Simulation summary

- Hf_Mo point defect in suspended monolayer 2H-MoTe2: r2SCAN+rVV10 most stable charge with Fermi level in mid gap -1 e
- Ti adatom defect in free-standing monolayer h-BN: dielectric-dependent range-separated hybrid r2SCAN most stable charge with Fermi level in mid gap 0.00 e, highest stable charge 1 e, lowest stable charge -1 e
- H-adatom-decorated Ti_Mo in isolated 1L 2H-MoS2: rev-vdW-DF2 most stable charge with Fermi level in mid gap -1 e
- an adatom of Cr on free-standing monolayer 2H-WS2: hybrid DFT (HSE06) most stable charge with Fermi level in mid gap 1 e, highest stable charge 1 e, lowest stable charge 0.00 e
- Sc_W point defect in suspended monolayer 2H-WSe2: hybrid DFT (HSE06) (remark: a further charge may be stable) most stable charge with Fermi level in mid gap -1 e, highest stable charge 0.00 e, lowest stable charge -2 e
- free-standing 1T-HfS2 monolayer with Au at the S site: rev-vdW-DF2 most stable charge with Fermi level in mid gap 1 e
- Cl on Se's site in free-standing monolayer 2H-MoSe2: r2SCAN+rVV10 most stable charge with Fermi level in mid gap 1 e